Calculated properties

Compound, Case, Method, Spontaneous polarization (half the charge switched along c) [μC/cm²]
wurtzite AlN with Zn on 4.17% of the cation sites and O on 4.17% of the anion sites, "stress-free, one quasi-random Al46Zn2N46O2 cell, uniform polarization reversal through the layered hexagonal structure", r2SCAN meta-GGA, 132.9